GGA-PBEsol predicts that Si2Sn (C2/m) has a S-wave velocity of the polycrystalline material of 3.330 km s⁻¹ and an elastic Debye temperature θ_D of 379.9 K.